Simulation summary

Formula & Symmetry & System & Functional & Mean atomic volume [Å³/atom] \\
\hline
monoclinic Lu$_{2}$Se$_{3}$ & No. 11 & - & HSE06 & 25.1 \\
tetragonal CuMg$_{2}$Ta & No. 139 & - & HSE06 & 17.2 \\
YTiPO & P4/nmm & - & SevenNet-l3i5 (machine-learned potential) & 17.4 \\
tetragonal Mg$_{4}$RbSb$_{3}$ & No. 123 & - & PET-OMat-S (machine-learned potential) & 32.0 \\
PbSnSSe & R3m & - & PET-OMat-S (machine-learned potential) & 27.5 \\
WMoRu5Ir & Amm2 & - & r2SCAN+SOC & 14.1 \\
rhombohedral CaIrRh$_{3}$Y & No. 160 & - & PET-OMAD-S (machine-learned potential) & 17.2 \\
tetragonal CdF$_{4}$In$_{2}$ & No. 139 & (001) plane strained biaxially by +1.2% & rVV10 & 17.8 \\
triclinic Ag$_{2}$BiBr$_{4}$Cl$_{2}$Na & No. 1 & - & r²SCAN & 28.9 \\
HfSe2 & R-3m & - & HSE06+D3(BJ) & 24.4 \\
monoclinic Mg$_{4}$Pb$_{2}$SSe$_{5}$ & No. 12 & - & PBEsol & 22.4 \\
trigonal Al$_{2}$LaNi$_{2}$Sc & No. 164 & - & SCAN & 18.7 \\